Calculated properties

Compound, Space group, System, Method, Remark, Result
beta-silicon nitride, -, "Al on the Si site next to C on the Si site, net spin 1 μB at charge 0 and 0 μB at charge -1, in a metastable form at charge -1", r2SCAN + one-dimensional multiphonon theory with HSE06 coupling, "from an extrapolated curve; other routes probably dominate; near or past the s-wave limit, so it only shows fast capture; such values missed their lab check badly, and real capture can be far faster", "direct non-radiative multiphonon capture cross-section for holes at room temperature, defect initially in charge state -1 7.6e-14 cm²"
theta-Al2O3, C2/m, "vacancy of O, on the O site with 3 Al neighbours at a mean 1.83 Å, net spin 0 μB at charge +2 and 1 μB at charge +1", DD-r2SCAN + one-dimensional multiphonon theory with HSE06 coupling, "one charge is never the lowest (negative U); one vibration describes it poorly; depends on where the coupling is taken; such values missed their lab check badly, and real capture can be far faster", "electron capture cross-section σ_n at room temperature via direct multiphonon emission, defect charge q = +2 before capture 6e-18 cm²"
4H-silicon carbide, -, "S on the C site next to a N interstitial, on the hexagonal site of C, net spin 1 μB at charge 0 and 0 μB at charge -1, in a metastable form at charge 0", DD-r2SCAN + one-dimensional multiphonon theory with HSE06 coupling, "one charge is never the lowest (negative U); such values missed their lab check badly, and real capture can be far faster", "electron capture cross-section σ_n at room temperature via direct multiphonon emission, defect charge q = 0 before capture 1.8e-19 cm²"
wurtzite aluminum nitride, P6_3mc, "Li on the Al site, net spin 2 μB at charge 0 and 1 μB at charge -1", HISS + one-dimensional multiphonon theory with HSE06 coupling, "from an extrapolated curve; such values missed their lab check badly, and real capture can be far faster", "direct non-radiative multiphonon capture cross-section for holes at room temperature, defect initially in charge state -1 4.4e-15 cm²"
magnesia, Fm-3m, "B on the Mg site, net spin 1 μB at charge 0 and 0 μB at charge -1", HISS + one-dimensional multiphonon theory with HSE06 coupling, "a lower electronic state was found; one vibration describes it poorly; such values missed their lab check badly, and real capture can be far faster", "electron capture cross-section σ_n at room temperature via direct multiphonon emission, defect charge q = 0 before capture 2.3e-23 cm²"
zirconium orthosilicate, I4_1/amd, "vacant Si site, net spin 1 μB at charge -1 and 0 μB at charge -2, in a metastable form at charge -1", r2SCAN + one-dimensional multiphonon theory with HSE06 coupling, "one charge is never the lowest (negative U); other routes probably dominate; depends on where the coupling is taken; such values missed their lab check badly, and real capture can be far faster", "direct non-radiative multiphonon capture cross-section for holes at room temperature, defect initially in charge state -2 1.1e-14 cm²"
wurtzite zinc(II) oxide, P6_3mc, "Ru on the Zn site, net spin 0 μB at charge +2 and 1 μB at charge +1, in a metastable form at charge +1", HSE06 + one-dimensional multiphonon theory, "a lower electronic state was found; such values missed their lab check badly, and real capture can be far faster", "direct non-radiative multiphonon capture cross-section for holes at room temperature, defect initially in charge state +1 1.3e-19 cm²; direct non-radiative multiphonon capture cross-section for holes at 150 K, defect initially in charge state +1 5.5e-21 cm²; direct non-radiative multiphonon capture cross-section for holes at 450 K, defect initially in charge state +1 7.6e-19 cm²; hole capture coefficient C_p at room temperature by direct multiphonon capture, initial charge state +1 1.2e-12 cm³/s; thermal activation energy of σ_p near 300 K, hole capture by the defect in charge state +1 0.12 eV"
InGaZnO4, P2/m, "Mg on Zn's site next to N on O's site, with its cations ordered, on the O site with 2 Ga + 2 Zn neighbours at a mean 1.99 Å, net spin 1 μB at charge +2 and 0 μB at charge +1, in a metastable form at charge +1", DD-r2SCAN + one-dimensional multiphonon theory with HSE06 coupling, "one charge is never the lowest (negative U); the pair isn't bound at some charges; other routes probably dominate; such values missed their lab check badly, and real capture can be far faster", "electron capture cross-section σ_n at room temperature via direct multiphonon emission, defect charge q = +2 before capture 2.7e-16 cm²"
m-hafnium dioxide, -, "vacant O site next to a H interstitial, on the O site with 3 Hf neighbours at a mean 2.08 Å, net spin 0 μB at charge +3 and 1 μB at charge +2", HSE06 + one-dimensional multiphonon theory, "one charge is never the lowest (negative U); the pair isn't bound at some charges; other routes probably dominate; such values missed their lab check badly, and real capture can be far faster", "electron capture cross-section σ_n at room temperature via direct multiphonon emission, defect charge q = +3 before capture 3.9e-16 cm²; electron capture cross-section σ_n at 150 K via direct multiphonon emission, defect charge q = +3 before capture 2.1e-16 cm²; electron capture cross-section σ_n at 450 K via direct multiphonon emission, defect charge q = +3 before capture 7.4e-16 cm²; direct multiphonon rate coefficient for electron capture at room temperature into the defect with initial charge q = +3 3.7e-09 cm³/s; E_a of the electron capture cross section around 300 K, defect initially in charge state +3 0.04 eV"
rutile titania, -, "Re on the Ti site, net spin 0 μB at charge +3 and 1 μB at charge +2", r2SCAN + one-dimensional multiphonon theory with HSE06 coupling, "depends on the cell's size; the host also self-traps holes; other routes probably dominate; such values missed their lab check badly, and real capture can be far faster", "direct non-radiative multiphonon capture cross-section for holes at room temperature, defect initially in charge state +2 8.4e-19 cm²"
zinc-blende gallium antimonide, -, "Cr on the Ga site, net spin 3 μB at charge 0 and 4 μB at charge -1", r2SCAN + one-dimensional multiphonon theory with HSE06 coupling, "may be a broken-symmetry spin state; from an extrapolated curve; other routes probably dominate; such values missed their lab check badly, and real capture can be far faster", "electron capture cross-section σ_n at room temperature via direct multiphonon emission, defect charge q = 0 before capture 3.2e-21 cm²"
monoclinic gallia, -, "Co on the Ga site, on the Ga site with 6 O neighbours at a mean 2.00 Å, net spin 2 μB at charge 0 and 3 μB at charge -1, in a metastable form at charge 0", DD-r2SCAN + one-dimensional multiphonon theory with HSE06 coupling, "a lower electronic state was found; the host also self-traps holes; from an extrapolated curve; other routes probably dominate; such values missed their lab check badly, and real capture can be far faster", "direct non-radiative multiphonon capture cross-section for holes at room temperature, defect initially in charge state -1 2.3e-18 cm²"